Task: estimate the r2SCAN result for Ca2Cu2In [P4/mbm].
Answer: bulk modulus 48 GPa

Q: What does r2SCAN give for green phase Y-211?
A: The bulk modulus is 132 GPa.

Task: estimate the r²SCAN+rVV10 result for Al1 Mn3 O8 Tl1 [R-3m, #166].
Answer: bulk modulus 68 GPa

Task: estimate the r2SCAN result for Mn2 Np1 [Fd-3m, #227].
Answer: bulk modulus 67 GPa